DFT results

Dissolved Rh in W2C [P-31m] (rich limits set by the pure elements or spontaneous vacancies, ignoring other compounds) was studied in RPBE on r2SCAN geometries (remark: the same calculation in r2SCAN missed its lab check), where its activation energy for W-vacancy-mediated diffusion at equilibrium under W-rich conditions, referenced to the most stable site equals 4.00 eV and its Q (V_W mechanism, equilibrium, C-rich, from the most stable site) equals 3.95 eV.